Calculated properties

Within r²SCAN+rVV10, a bilayer of PtSSe (Se-Pt-S from the bottom) on H-MoTe2 in AbA CbA stacking (stacking sequence read from the bottom up, capital letters denote anions, lattice-matched by strain) (remark: not checked against measurements) is found to have a relative stacking energy (AbA BaC set to zero) of 20.96 meV per unit cell, a vertical distance between the nearest atomic planes of adjacent layers of 3.419 angstrom, a potential step (top vacuum minus bottom vacuum) of -860.2 mV, an interlayer shear mode (SM) frequency for rigid layers of 11.6 cm-1, a rigid-layer breathing mode frequency of 21.9 cm-1 and a sheet density of electrons donated by the lower layer to the upper layer of 3.98 ×10¹² cm⁻².